DFT results

formula  case  functional  remark  harmonic-oscillator adsorption free energy at 10 Pa, 200 °C [eV]  harmonic-oscillator adsorption free energy at 10 Pa, 300 °C [eV]  harmonic-oscillator adsorption free energy at 10 Pa, 400 °C [eV]
TiF₃(ads) on TiN(100) with N/Ti termination  -  rev-vdW-DF2  this method missed its lab check on binding energies  -1.27  -0.99  -0.72
Hhfac adsorbed on Ru(0001)  Hhfac: hexafluoroacetylacetone (enol)  rev-vdW-DF2  this method missed its lab check on binding energies  -0.79  -0.48  -0.17
Mo(N(CH3)2)4 adsorbed on Mo(110)  -  rev-vdW-DF2  this method missed its lab check on binding energies; some starts fell apart, so it may be short-lived  -2.27  -1.90  -1.54
TaI₃ adsorbed on the N-terminated (101̄1) surface of ε-TaN  -  r2SCAN+rVV10//rev-vdW-DF2  the same calculation in rev-vdW-DF2 missed its lab check on binding energies; some starts fell apart, so it may be short-lived  -5.34  -5.03  -4.72
CH3CH2CH3 adsorbed on Si-terminated ZrSi2(021) (axes c < a < b)  -  rev-vdW-DF2  this method missed its lab check on binding energies  0.78  1.00  1.21
Al(CH₃)Cl₂(ads) on IrAl(110) with Al/Ir termination  -  r2SCAN+rVV10//rev-vdW-DF2  the same calculation in rev-vdW-DF2 missed its lab check on binding energies  -0.82  -0.55  -0.29
adsorbed BH₂OC(CF₃)(CHC(CF₃)(O)) on Ir(211)  -  rev-vdW-DF2  this method missed its lab check on binding energies; a bond is so stretched that an adsorbate may be little more than its pieces; some starts fell apart, so it may be short-lived  -1.41  -1.12  -0.84
CH₃CHCH₂/γ-TiAl(110) (Al-terminated)  -  r2SCAN+rVV10//rev-vdW-DF2  the same calculation in rev-vdW-DF2 missed its lab check on binding energies; the slab's lower magnetic state isn't used  0.70  0.93  1.15
Si-terminated Mo₅Si₃(110) slab with adsorbed cyclo[CH₂CH₂CH₂CH₂CH₂CH₂]  -  r2SCAN+rVV10//rev-vdW-DF2  the same calculation in rev-vdW-DF2 missed its lab check on binding energies  0.58  0.80  1.02
HCl adsorbate on NiSi₂(111), Si-terminated  -  optB88-vdW//rev-vdW-DF2  the same calculation in rev-vdW-DF2 missed its lab check on binding energies  0.71  0.89  1.08
SiH₃N(CH₃)₂/IrSi(011), Si-terminated, axes b < a < c  -  optB88-vdW//rev-vdW-DF2  the same calculation in rev-vdW-DF2 missed its lab check on binding energies; a pose with a barely broken bond is lower; some starts fell apart, so it may be short-lived  -0.10  0.18  0.45
CH₂NH adsorbed at the Si-terminated (011) face of MnP-structured RhSi, with axes b < a < c  -  rev-vdW-DF2  this method missed its lab check on binding energies  -0.13  0.14  0.41